{"compound": "Al₈SbAs₇", "space_group": "F4̄3m", "system": "Zr_Al, ordered alloy, 16e site, 4 As neighbours at a mean 2.48 Å, pure elements as reservoirs", "method": "r²SCAN with HSE06 band edges", "remark": "not checked against measurements", "formation energy with the Fermi level at midgap [eV]": 0.51, "stable charge state q at midgap EF [e]": 1}
{"compound": "hydroxylated monoclinic ZrO₂(1̄11) surface (4.5 bridging OH/nm²)", "system": "I atom (bonded to Hf, and to Zr of the surface; accepting an H bond from O; one of 2 alike) of intact adsorbed HfI4, coverage = 0.75/nm2", "method": "r²SCAN on r²SCAN+rVV10 geometries", "remark": "a bond of the surface opens", "Q_Bader of I (ground state) [e]": -0.56, "Q_Bader of I (final state, incl. core-hole charge) [e]": 0.07, "increase in the adsorbate's Bader electron population with the core hole (an overestimate of the charge transfer)": 0.19, "initial-state I 3d5/2 CLS range over like atoms (max − min) [eV]": 0.09}
{"compound": "amorphous-phase ZnSnO₃", "system": "reaction Sn-O + H2O → Sn-OH + H-O of one molecule with one Sn-O bond, at the bond giving the lowest saddle point located", "method": "r²SCAN on r²SCAN+rVV10 geometries", "remark": "barely checked against measurements; a learned potential made the glass; probably about 0.2 eV too low, to judge by coupled cluster on molecules; the search is unsure in glasses with a metal; the molecule may have easier ways to react; the attacked bond doesn't fully break", "barrier to reaction from the molecule's energetically most favourable state beside the bond [eV]": 0.76}
{"compound": "Ta_Al at the (211) twin boundary in θ-CuAl₂", "system": "substitutional at the most open Al site, one solute per 0.74 nm²", "method": "DFT-r2SCAN", "remark": "not checked against measurements", "solute binding energy relative to a substitutional site in bulk CuAl₂, negative if bound [eV]": 0.01}
{"compound": "tetragonal strontium titanium oxide", "space_group": "I4/mcm", "system": "Mn_Ti, charge -2, spin 5/2, about Ci symmetry, nucleus: O with 1 Ti at 1.81 Å, 1 Mn at 2.08 Å and 4 Sr at 2.66 to 2.85 Å, 2.08 Å from the atom with the most spin, mean of 6 alike", "method": "DFT-HSE06", "remark": "some of the distortion may be the host's own", "a_iso(¹⁷O) [MHz]": -9.73, "¹⁷O anisotropic HFCC A_aniso (A∥ = A_iso + 2A_aniso) [MHz]": -0.98, "integrated spin magnetization in the atom's Voronoi volume [electrons]": 0.043, "PAW-sphere s spin population of the atom [electrons]": 0.005, "local p-channel spin population (PAW-sphere projection) [electrons]": 0.012}
{"compound": "δ-ZnCl2(100)", "system": "reaction Zn(OH)* + Cl* → Zn vacancy + ZnCl(OH)(g) at a top Zn atom (originally bonded to 4 Cl), 1.82 nm² cell", "method": "ωB97M-V//r²SCAN+rVV10", "remark": "not checked against measurements", "E_des of the etch product [eV]": 3.10}
{"compound": "a-In-Ga-O (cation ratio In:Ga = 2:1)", "system": "Ga atom (neighbours O at 1.83, 1.83 and 1.84 Å; H at 1.57 Å; nearest metal In at 3.21 Å; 1.58 Å from the defect) at interstitial H (charge -1; as H on metal; nearest metals Ga at 1.6 Å, In at 2.1 Å, In at 2.6 Å, In at 3.2 Å and In at 3.5 Å)", "method": "DFT-r2SCAN", "remark": "not checked against measurements; a learned potential made the glass; usually not the lowest form at this charge; without the cell's charged background, about 0.2 eV higher per unit of positive charge; with the core hole its sign may differ", "Ga 1s XPS binding energy shift (initial-state approximation) referenced to the mean of all Ga sites in the defect-free film [eV]": -0.28, "initial-state contribution to the Ga 1s binding energy shift, referenced to the same atom with no defect present [eV]": -0.20}
{"compound": "Ru", "space_group": "P63/mmc", "system": "adsorbed atomic S on the (0001) surface, unreconstructed, with the A step (close-packed, with a square microfacet), on the vicinal (01-19) surface with terraces 10.5 Å wide on average, between A and B steps in turn, one S per 8.1 Å of step, with S in the terrace's middle, in an hcp hollow, bonded to 3 Ru of the terrace", "method": "DFT-PBEsol", "remark": "converged only to about 0.04 eV", "work function change relative to the clean surface [eV]": 0.01}
{"compound": "a-In-Zn-O (cation ratio In:Zn = 5:1)", "system": "O atom (bonded to 4 In; 2.98 Å from the defect) at an O vacancy holding two H (charge +2; as one H on metal and a hydroxyl; the missing O was bonded to 3 In; nearest metals In at 2.0 Å, In at 2.3 Å, In at 2.7 Å, Zn at 2.8 Å and In at 3.5 Å)", "method": "HSE06 on r²SCAN geometries", "remark": "such values missed their lab check; a learned potential made the glass", "electric quadrupole coupling constant C_Q of the O-17 nucleus [MHz]": 2.04}
{"compound": "the reaction CH3CCHC* → CH2CCHC* + H* on Al-terminated Ni2Al3(10-11)", "method": "rev-vdW-DF2", "remark": "this method missed its lab check", "reaction barrier measured from the adsorbed reactant [eV]": 1.05}
{"compound": "gas-phase proton-transfer reaction TaH₂(CH₃O)₃ + H₂ → TaH₃(CH₃O)₂ + CH₃OH", "method": "transition-state theory with Eckart tunneling on CCSD(T)//ωB97X-D3(BJ)", "remark": "the same calculation in ωB97M-V missed its lab check on rates; its basis overbinds saddles with such heavy atoms, so the barrier is probably too low", "log10 of the high-pressure-limit rate constant (cm³ molecule⁻¹ s⁻¹) at 100 °C": -28.5, "log10 of the high-pressure-limit rate constant (cm³ molecule⁻¹ s⁻¹) at 200 °C": -25.1, "log10 of the high-pressure-limit rate constant (cm³ molecule⁻¹ s⁻¹) at 300 °C": -22.8, "log10 of the high-pressure-limit rate constant (cm³ molecule⁻¹ s⁻¹) at 400 °C": -21.3}
{"compound": "amorphous In-Zn oxide (In:Zn = 1:5)", "system": "Zn atom (bonded to 4 O at 1.88 to 2.03 Å), defect-free, quenched sample 3", "method": "DFT-r2SCAN", "remark": "such values missed their lab check; a learned potential made the glass", "⁶⁷Zn quadrupole coupling constant (C_Q) [MHz]": 33.9, "quadrupolar asymmetry parameter ηQ": 0.43}